First-principles data

We ran r2SCAN+rVV10 on RbOsBr6 (R-3m) and found that its conduction-band effective mass is 6.00 m₀.
We ran r²SCAN on Nb2 S4 Sr1 (Pbcm, #57) and found that its conduction-band effective mass is 0.77 m₀.
When langasite-type strontium tantalum gallium silicate is calculated with r²SCAN, the conduction-band effective mass is 0.70 m₀.
We ran r²SCAN on SrNb2O6 (P21/c) and found that its conduction-band effective mass is 2.10 m₀.
We ran r²SCAN on As2 Fr2 Ga2 O7 (Imm2, #44) and found that its conduction-band effective mass is 0.95 m₀.
We ran r²SCAN on B3 Dy2 Na3 O9 (Amm2, #38) and found that its conduction-band effective mass is 0.54 m₀.
We ran r²SCAN on zirconium pyrovanadate (Pa-3, #205) and found that its conduction-band effective mass is 0.99 m₀.
We ran r²SCAN on Be1 Se2 Zn1 (I-42d, #122) and found that its conduction-band effective mass is 0.31 m₀.
When Ag1 Cl8 Fe2 (C2/m, #12) is calculated with r2SCAN+U+rVV10, the conduction-band effective mass is 13.00 m₀.
When Cl12 Ni1 Rb4 Sb1 (Cmmm, #65) is calculated with r2SCAN+U+rVV10, the conduction-band effective mass is 5.60 m₀.
We ran r2SCAN+rVV10 on Mg4 Mn1 Se1 Te4 (I-4, #82) and found that its conduction-band effective mass is 1.40 m₀.
We ran r²SCAN on SrThF6 (Fm-3m) and found that its conduction-band effective mass is 0.68 m₀.
When Mo1 O7 Pr3 (P212121, #19) is calculated with r2SCAN+U, the conduction-band effective mass is 7.20 m₀.
When Na3 Ni1 O6 Tl2 (C2/m, #12) is calculated with r2SCAN+U, the conduction-band effective mass is 6.20 m₀.
When C16H10HgN4S4 (C2, #5) is calculated with r2SCAN+rVV10, the conduction-band effective mass is 0.70 m₀.
When Cr1 O5 Si1 Zn1 (P-1, #2) is calculated with r2SCAN+U, the conduction-band effective mass is 1.90 m₀.
We ran r²SCAN on Tl2Pb2TeO6 (C2/m) and found that its conduction-band effective mass is 0.70 m₀.
When Li2YAtO6 (R-3) is calculated with r²SCAN, the conduction-band effective mass is 1.20 m₀.
We ran r2SCAN+rVV10 on C18H10FeN6Pd (Pnnm, #58) and found that its conduction-band effective mass is 2.60 m₀.
We ran r²SCAN on Li1 Mg1 O4 Sb1 (Imma, #74) and found that its conduction-band effective mass is 0.42 m₀.
When F12 Na1 Rb2 Rh3 (R-3m, #166) is calculated with r²SCAN, the conduction-band effective mass is 4.90 m₀.
When Br6 Cu2 Ge1 K2 (C2/m, #12) is calculated with r2SCAN+rVV10, the conduction-band effective mass is 0.43 m₀.
When C38H34Br2P2Pd (P-1, #2) is calculated with r2SCAN+rVV10, the conduction-band effective mass is 15.00 m₀.
We ran r2SCAN+rVV10 on C10H5Cl4NS2 (P21, #4) and found that its conduction-band effective mass is 5.60 m₀.
We ran r2SCAN+U+rVV10 on Cl10 Cs3 N1 W2 (I4/mmm, #139) and found that its conduction-band effective mass is 2.40 m₀.
When Ca2 Ga1 O6 V1 (P21/c, #14) is calculated with r²SCAN, the conduction-band effective mass is 3.00 m₀.
When Ag1 Br1 F3 Rb2 (Amm2, #38) is calculated with r²SCAN, the conduction-band effective mass is 12.00 m₀.
We ran r²SCAN on SrBr2·H2O (Pnma, #62) and found that its conduction-band effective mass is 0.33 m₀.
We ran r2SCAN+rVV10 on Br6 Nd4 S3 (C2/c, #15) and found that its conduction-band effective mass is 2.40 m₀.
We ran r²SCAN on copper germanium selenide (Cmc21, #36) and found that its conduction-band effective mass is 0.07 m₀.
We ran r2SCAN+rVV10 on S2 Se2 Sn1 Sr2 (P21/m, #11) and found that its conduction-band effective mass is 0.48 m₀.
When Sr3CoRu2O9 (P-3m1) is calculated with r2SCAN+U, the conduction-band effective mass is 4.40 m₀.